First-principles data

With rev-vdW-DF2 with HSE06 band edges, we obtain for Ta<sub>i</sub> in BiSbTe<sub>3</sub> (space group P2/m, no. 10) (ordered alloy, elemental reference states for all atomic chemical potentials) (remark: an unsure finite-size correction; a lower state may be missing; not checked against measurements) a defect formation energy E^f for a mid-gap Fermi level of 1.71 eV and a lowest-formation-energy charge state at midgap of 3 e.
Calculations on an In atom (bonded to 7 O; to 6 O without the defect; 3.79 Å from the defect) at an O vacancy holding one H (charge -1; as H on metal; the missing O was bonded to 1 In and 2 Ga; nearest metals Ga at 1.6 Å, In at 1.7 Å, Ga at 2.1 Å, Ga at 3.2 Å and Ga at 3.8 Å) in indium gallium oxide (amorphous, 1 In per 2 Ga) with HSE06 on r²SCAN geometries (remark: such values missed their lab check, which had only other elements; a learned potential made the glass; metals trap two of the electrons, and in HSE06 such forms are almost never as stable as charge +1) yield a ¹¹⁵In quadrupole coupling C_Q (eQV_zz/h) of 246 MHz.
Calculations on Ni/Si-terminated NiSi(010) with one Si atom 5.0 Å below the surface replaced by Nb (unit cell with b < a < c) with BEEF-vdW on rescaled rev-vdW-DF2 geometries (remark: the same calculation in rev-vdW-DF2 missed its lab check on pure metals) yield a substitution energy of Nb for Si relative to bulk Nb and bulk Si of 1.87 eV.
With LAK on r²SCAN geometries, we obtain for a Ga atom (bonded to 4 O; 1.70 Å from the defect) at an O vacancy (charge +2; the missing O was bonded to 3 Ga; nearest metals Ga at 1.7 Å, Ga at 2.1 Å, Ga at 2.2 Å, Ga at 2.5 Å and Ga at 3.3 Å) in amorphous In-Ga oxide (In:Ga = 1:5) (remark: such values missed their lab check; a learned potential made the glass; the sign means little, as η is near 1) a nuclear quadrupole coupling constant C_Q of ⁷¹Ga of 13.0 MHz.
Calculations on Au<sub>Hf</sub> in ordered Hf<sub>0.5</sub>Zr<sub>0.5</sub>O<sub>2</sub> (space group Pc, no. 7) (spin-polarized, total moment 0 μB at charge state -3 and 1 μB at charge state -4) with HISS (remark: it has rearranged away from the named sites; one charge is never the lowest (negative U); the host also self-traps holes; such values missed their lab check) yield a classical (Franck-Condon) emission energy for radiative hole capture at charge -4 of 4.35 eV.
With DFT-r2SCAN, we obtain for an O atom (bonded to 2 In and 2 Zn; to 1 In and 3 Zn without the defect; 1.90 Å from the defect) at an O vacancy with one H 3.6 Å away (charge -1; as H on metal; the missing O was bonded to 1 In and 3 Zn; the metals nearest to the vacant site are In at 2.0 Å, Zn at 2.1 Å, In at 2.4 Å, In at 2.6 Å and Zn at 3.1 Å) in amorphous In-Zn oxide (In:Zn = 1:1) (remark: not checked against measurements; a learned potential made the glass; it may ionize in a larger cell; metals trap two of the electrons, and in HSE06 such forms are almost never as stable as charge +1; without the cell's charged background, about 0.2 eV higher per unit of positive charge; with the core hole its sign may differ) a ΔE<sub>B</sub>(O 1s, initial state) with respect to the pristine-film O average of 0.02 eV and an initial-state oxygen 1s core-electron binding energy minus that of the same atom without the defect of -0.32 eV.
With HSE06 on r²SCAN geometries, we obtain for an H atom (of a hydroxyl; nearest O at 0.964 and 2.78 Å; its O has Zn at 2.04 Å (which has 4 O), Zn at 2.16 Å (6 O), Zn at 2.19 Å (4 O)) at interstitial H (charge -1; as a hydroxyl; nearest metals Zn at 2.5 Å, Zn at 2.7 Å, Zn at 2.8 Å, Zn at 2.8 Å and Ga at 3.0 Å) in amorphous In-Ga-Zn oxide (In:Ga:Zn = 1:1:4) (remark: such values missed their lab check, which had only other elements; a learned potential made the glass; metals trap two of the electrons, and in HSE06 such forms are almost never as stable as charge +1) a ²H quadrupole coupling constant C_Q of 0.314 MHz and an EFG asymmetry parameter η of 0.03.
With PBE0-D3(BJ)/SMD//B3LYP-D4 with no outer waters and a literature proton hydration energy, we obtain for the reaction [Sn(NO<sub>3</sub>)(H<sub>2</sub>O)<sub>3</sub>]⁺ ⇌ [Sn(NO<sub>3</sub>)(OH)(H<sub>2</sub>O)] + H<sub>2</sub>O + H⁺ in aqueous solution (ligand, in any protonation state: nitrate) (remark: the same calculation in ωB97M-V/SMD missed its lab check; the method's mean absolute error on like measurements is 4.1 log units) a −log K<sub>a</sub> at 25 °C of 0.8.
Calculations on Cr<sub>Ti</sub> in TiN (space group Fm-3m, no. 225) (element-rich limits at μ<sub>i</sub> = μ<sub>i</sub>(pure element) or where a vacancy formation energy reaches zero, other compounds neglected) with PBEsol on r²SCAN geometries (remark: not checked against measurements) yield a heat of solution of bulk chromium at the Ti-rich limit of 1.82 eV and a heat of solution of bulk chromium at the N-rich limit of -0.72 eV.
With r²SCAN+rVV10 on rescaled r²SCAN geometries, we obtain for the bound P–vacancy pair, with the vacancy on the Al site, in RhAl (space group Pm-3m, no. 221) (P neighboring 8 Rh and 6 Al, vacancy creation included, reference states: P2(g) for added P, elemental aluminum for removed Al) (remark: not checked against measurements) a solution energy E<sub>sol</sub> excluding zero-point energy of 1.62 eV and a solution energy including r2SCAN zero-point energy of 1.64 eV.
With r²SCAN+rVV10, we obtain for the etch step *Zn + *OH + HF(g) + NH3(g) → *Zn-F + H2O(g) + NH3(g) (HF turning OH into H2O, with NH3 as the proton's relay) on hydroxyl-covered wurtzite ZnO(0001) bearing 5.6 μ-OH per nm² (computational cell spanning 1.08 nm² in the surface plane) (remark: not checked against measurements; a higher saddle may lie on the way; a lower path may exist; the polar slab has an unscreened field; the saddle covers only a later part of the step) an activation barrier with respect to the path's initial configuration of 0.02 eV and a transition-state energy relative to the separated reactants of -1.97 eV.
Calculations on layered hexagonal (held flat) AlN with Mg on 8.33% of the cation sites and Zr on 8.33% of the cation sites (clamped to the wurtzite phase's (0001) plane at -3% biaxial strain, one quasi-random Al40Mg4Zr4N48 cell) with DFT-PBEsol (remark: not checked against measurements) yield an energy relative to the wurtzite film of 519.5 meV per formula unit.
With PBEsol ΔSCF on r²SCAN+rVV10 geometries, we obtain for an O atom (in C2H7O3Si; bonded to H and Si; donating an H bond to O) of the adsorbed product of the step O-Si(OMe)3* + H2O → O-Si(OH)(OMe)2* + MeOH (earlier: Si(OMe)4 binds at O-H and loses OMe as MeOH) on amorphous SiO2 with 4.1 OH per nm² (coverage 0.69 per nm²) (remark: its lab check passed, but had no case like this; one small patch, and a learned potential made the glass; the surface is metastable, as it has a lower form; the product may have lower forms) an O 1s core-level binding energy (CLBE, from the surface's pre-adsorption vacuum level, aligned to one measured peak) of 537.96 eV and an oxygen 1s core-electron binding energy shift (ΔCEBE) from the same level in the substrate of -0.21 eV.
Calculations on an O atom (bonded to 3 In at 2.06 to 2.15 Å) in indium zinc oxide (amorphous, 5 In per 1 Zn) (quenched structure 3, no defects) with DFT-r2SCAN (remark: such values missed their lab check; a learned potential made the glass) yield a ¹⁷O quadrupole coupling constant (C_Q) of 5.13 MHz and an EFG asymmetry parameter η of 0.35.
With PBEsol ΔSCF on HSE06 geometries, we obtain for a Ga atom (bonded to 3 N at 1.85 to 1.88 Å; 2.3 Å from the defect's centre; 1.0 Å into the GaN from the interface) at a Ga dangling bond (backed by three N) with added H (charge +2; 0.3 Å into the amorphous SiO2 from the interface) in a stack of SiO<sub>2</sub> on (1-100)-oriented GaN (remark: atoms' shifts narrowly missed their lab check; one small model of the interface; the passivant doesn't stay bonded at the defect; a bond of the stack has broken; the defect has rebonded away from its first site; a final state kept from drawing electrons into an empty level) a defect-induced shift in the Ga 2p binding energy of the same atom of 2.33 eV, an initial-state component of the Ga 2p CLS vs. the same atom in the defect-free cell of 2.41 eV and a contribution of final-state screening to the gallium 2p XPS shift compared with the same atom without the defect of -0.08 eV.
Calculations on vacancy-assisted osmium migration in PtAl<sub>2</sub> (space group Fm-3m, no. 225) (replacing aluminum, with an aluminum-site vacancy as its partner) with optB86b-vdW on r²SCAN geometries (remark: not checked against measurements; activation energies built on it missed their lab check) yield a 3D migration barrier of 2.41 eV and a maximum saddle-point energy of the dopant-moving jumps, with the lowest dopant–vacancy pair as zero of 2.41 eV.
With RPBE+D4, we obtain for titanium diffusing through bulk ruthenium (remark: the same calculation in r2SCAN missed its lab check) a substitutional Ti energy relative to the most stable Ti site there of 0.00 eV and a relative energy of the substitutional Ti–vacancy pair on Ru sites, referenced to the most stable Ti state there of 3.20 eV.
Calculations on C on N's site next to C on N's site in wurtzite AlN (space group P63mc) (charge 0) with DFT-r2SCAN yield a q<sub>Bader</sub>(Al) for one atom 3.3 Å from the defect center of 2.37 e, a ⟨q<sub>Bader</sub>⟩ over 2 N atoms at 3.5 Å from the defect centre of -2.40 e, a q<sub>Bader</sub>(N) for one atom 3.8 Å from the defect center of -2.40 e and a q<sub>Bader</sub>(N) for one atom 4.4 Å from the defect center of -2.38 e.
Calculations on diffusion of the pair of substitutional W and a vacancy on Ta sites along the (11-21) twin boundary in WC-type TaN with RPBE (remark: not checked against measurements; not relaxed in its magnetic state) yield an E<sub>seg</sub> relative to the same defect in bulk TaN (negative = bound) of -0.99 eV.
Calculations on tetragonal SrTiO<sub>3</sub>(001) (SrO termination), clean at the outset, carrying 9.9 adsorbed HBr per nm² (simulation cell with a 1.21 nm² cross-section parallel to the surface) with r²SCAN+rVV10 (remark: a lower structure may exist; a rebuilt layer, which a real surface needn't reach) yield an avg. Bader charge of added Br (bonded to 3 Sr, ≥1 of them > 0.6 Å above it) of -0.79 e and an average Br-Sr bond length for added Br bonded to 3 Sr (at least one of them more than 0.6 Å above the Br) of 3.163 Å.
With transition-state theory with Eckart tunneling on CCSD(T)//ωB97X-D3(BJ), we obtain for the gas-phase conversion of HfCl<sub>4</sub> to Hf(CH<sub>3</sub>CH<sub>2</sub>O)Cl<sub>3</sub> via protonolysis by CH<sub>3</sub>CH<sub>2</sub>OH with release of HCl (remark: the same calculation in ωB97M-V missed its lab check on rates; its basis overbinds saddles with such heavy atoms, so the barrier is probably too low) a log10 k<sub>HPL</sub> at 100 °C (k in cm³/molecule/s) of -13.3, a log10 k<sub>HPL</sub> at 200 °C (k in cm³/molecule/s) of -13.5, a log10 k<sub>HPL</sub> at 300 °C (k in cm³/molecule/s) of -13.6 and a log10 k<sub>HPL</sub> at 400 °C (k in cm³/molecule/s) of -13.6.
With rev-vdW-DF2, we obtain for a SnSSe (S-Sn-Se from the bottom) on SnS<sub>2</sub> bilayer midway between AbC AcB and AbC BaC stacking (atomic planes listed from the bottom, A/B/C for anions, layers strained to share one in-plane unit cell) (remark: not checked against measurements) a potential step ΔV (upper minus lower vacuum) of 326.1 mV.
With r²SCAN+rVV10, we obtain for the etch step *TiF + HF(g) → *TiF-F + H (on 1 O) (HF splitting its H-F bond) on fluorinated rutile TiO2(110), with 5.2 terminal F and 5.2 bridging F per nm² (1.15 nm² cell) (remark: sensitive to the slab's thickness; the surface is metastable, as it has a lower form) an atomic charge of the reacting Ti atom at the transition state from Bader analysis of 2.38 e, an atomic charge of the reacting O atom at the transition state from Bader analysis of -1.24 e, an atomic charge of the reacting F atom at the transition state from Bader analysis of -0.69 e and an atomic charge of the reacting H atom at the transition state from Bader analysis of 0.68 e.
Calculations on an In atom (bonded to 5 O at 2.00 to 2.28 Å; 3.6 Å from the defect's centre; 2.9 Å into the amorphous In3GaZn2O8 from the interface) at N on O's site with added H (charge +5; spin moment 1 μB; 1.8 Å into the amorphous In3GaZn2O8 from the interface) in a stack of amorphous HfO2 on amorphous In3GaZn2O8 with r²SCAN ΔSCF on HSE06 geometries (remark: atoms' shifts narrowly missed their lab check; one small model of the interface; the mean of any spin-split line; includes a wider rearrangement of the stack; atoms move off their sites) yield a defect-induced shift in the In 3d binding energy of the same atom of 1.03 eV.
Calculations on wurtzite AlN with Y on 25% of the cation sites, with the dopants filling adjacent basal planes in turn (stress-free, Al36Y12N48 cell, lowest unconstrained path found for polarization reversal in 48 formula units) with r²SCAN+rVV10 (remark: not checked against measurements) yield a ferroelectric switching energy barrier of 37.7 meV per formula unit.
With PBEsol on HSE06 geometries, we obtain for Sc<sub>Zr</sub>-V<sub>O</sub> in monoclinic ZrO<sub>2</sub> (charge 0, spin 1/2, on the O site with 3 Zr at a mean 2.09 Å, about C1 symmetry, nucleus: Zr with 7 O at 2.06 to 2.27 Å, 3.4 Å from the atom with the most spin) (remark: hardly checked against measurements for such a metal; much of the isotropic part may be the PAW potential's error; the isotropic part is numerically unsure by about 3 MHz; the orbital term is left out, and may be large; the isotropic part lacks core polarization) a ⁹¹Zr isotropic hyperfine coupling constant of -8.68 MHz.
Calculations on a Cl atom (in Cl3Si; bonded to Si; one of 2 alike) of reacted SiHCl3 (split into Cl3Si (on Pd) and H (on Pd)) on bare Pd(111) surface (adsorption density 0.95 nm⁻²) with r²SCAN ΔSCF on r²SCAN+rVV10 geometries (remark: its lab check passed, but had no case like this; other products may be lower) yield a Cl 2p3/2 binding energy (referenced to the Fermi level, calibrated to one measured line) of 198.26 eV.
Calculations on an H atom (neighbours Zn at 1.65 Å (which has 3 O), Zn at 1.70 Å (3 O); nearest O at 2.54 and 2.60 Å) at an O vacancy with one H 2.8 Å away (charge -1; as H on metal; the missing O was bonded to 2 Ga and 1 Zn; the metals nearest to the vacant site are Ga at 1.5 Å, Zn at 1.9 Å, Ga at 2.1 Å, Zn at 3.3 Å and Ga at 3.4 Å) in gallium zinc oxide (amorphous, 1 Ga per 1 Zn) with DFT-r2SCAN (remark: such values missed their lab check, which had only other elements; a learned potential made the glass; metals trap two of the electrons) yield a ²H quadrupole coupling constant C_Q of 0.066 MHz and an EFG asymmetry parameter η of 0.30.
With harmonic transition-state theory on optB88-vdW//rev-vdW-DF2, we obtain for the reaction Rh(acac)(cod)* → Rh(cod)* + acac* on Rh(111) precovered with 23.5 B per nm² (1.57 nm² cell, acac: acetylacetonate, cod: 1,5-cyclooctadiene) (remark: the same calculation in rev-vdW-DF2 missed its lab check on clean surfaces' barriers; the layer has a lower arrangement that the search missed; the barrier may be far too high, as the path may not begin at the reactant's lowest pose; the saddle has no imaginary mode on a rigid slab; the surface itself rearranges; the search may have missed a lower arrangement of the layer; DFT didn't follow the whole path; the saddle is mainly another motion than the bond's breaking; may be too fast, as any rise to the separated fragments isn't counted) a log10 of the probability of reaction per surface impingement from the gas at 300 °C of 0.0.
With LAK on r²SCAN geometries, we obtain for a Ga atom (bonded to 4 O; 3.80 Å from the defect) at an O vacancy holding two H (charge 0; as two H on metals; the missing O was bonded to 4 In; nearest metals In at 2.1 Å, In at 2.2 Å, In at 2.4 Å, In at 2.6 Å and In at 3.8 Å) in amorphous phase of In-Ga-Zn-O with 3:1:1 cation stoichiometry (remark: such values missed their lab check; a learned potential made the glass; the structure isn't a minimum in HSE06) a nuclear quadrupole coupling constant C_Q of ⁷¹Ga of 24.3 MHz.
Calculations on Mn<sub>Ti</sub>-V<sub>Ti</sub> in hexagonal close-packed Ti (minimum-energy geometry along the jump path) with DFT-PBEsol yield an on-site magnetic moment of the solute of 2.7 Bohr magnetons and a difference in total spin moment between the defective and perfect supercells, M(defect) − M(perfect) of 2.8 Bohr magnetons.
Calculations on V_Al near the interfaces of SiO<sub>2</sub> on polar-terminated Al<sub>0.25</sub>Ga<sub>0.75</sub>N (0.6 Å into the Al0.25Ga0.75N from interface 1, the metal face, (0001), of Al0.25Ga0.75N against SiO2, at a site bonded to 3 N + 1 O) with DFT-HSE06 (remark: one site in one model) yield a net magnetic moment (spin only) in charge state +1 of 0.00 Bohr magnetons and a closest N–N distance across the vacancy at charge +1 of 1.24 Å.